vdW-DF2 predicts that pyridine adsorbed on bare θ-TaN(0001), ending in Ta (1.12 intact molecules per nm²) (remark: the surface is metastable, as it has a lower form) has a shortest adsorbate–surface N–Ta distance of 2.20 Å.